CdZn3Se2Te2 (space group Pm)
functional: PET-MAD-S 1.6 (machine-learned potential)
bulk modulus B_0: 49 GPa

TiTaHfAl5 (space group P4/mmm)
functional: HSE06 hybrid DFT
bulk modulus B_0: 124 GPa

Mg2Zn3S2Te3 (space group R3m)
functional: PET-MAD-S 1.6 (machine-learned potential)
bulk modulus B_0: 49 GPa

LaCuAl2Ga (space group I4mm)
functional: MACE-MPA-0 (machine-learned potential)
bulk modulus B_0: 76 GPa

Zn2LaAs2 (space group P-3m1)
functional: GGA-PBEsol
bulk modulus B_0: 77 GPa

Sc5YN6 (space group P2/m)
functional: MACE-MPA-0 (machine-learned potential)
bulk modulus B_0: 179 GPa

CdAl3N (space group Pm-3m)
functional: MACE-MPA-0 (machine-learned potential)
remark: doubtful: the cell is unstable against strain in DFT
bulk modulus B_0: 173 GPa

FeCoB (space group Ima2)
functional: GGA-PBEsol
bulk modulus B_0: 278 GPa

Ta4Nb4CoRu (space group Cmmm)
functional: GGA-PBEsol
remark: doubtful: it relaxed to a cell whose proportions differ from the given one's by over 8%
bulk modulus B_0: 216 GPa

Zr3GeO8 (space group Pmmm)
functional: rigid-ion Morse (force field)
bulk modulus B_0: 268 GPa

Ta2Ru (space group I4/mmm)
functional: GGA-PBEsol
bulk modulus B_0: 256 GPa

Fe3In (space group Pm-3m)
functional: GGA-PBEsol
bulk modulus B_0: 171 GPa